We ran HSE06 on orthorhombic Pb3Se2S (Cmcm) and found that its enthalpy of mixing ΔH_mix from the P63/mmc end members PbS and PbSe is 5.309 meV/atom.